## a-InGaZnO$_{4}$, In atom (bonded to 6 O; 3.41 Å from the defect) at an O vacancy holding one H (charge +1; as H on metal; the missing O was bonded to 1 In and 3 Ga; nearest metals Ga at 2.0 Å, Ga at 2.3 Å, Ga at 2.4 Å, In at 2.5 Å and Ga at 3.7 Å)
r2SCAN results
remark: not checked against measurements; a learned potential made the glass; without the cell's charged background, about 0.2 eV higher per unit of positive charge; with the core hole its sign may differ
initial-state In 1s core-level binding energy shift relative to the In average in the defect-free film: -0.21 eV
initial-state chemical shift of the In 1s XPS binding energy from the same atom's defect-free value: 0.08 eV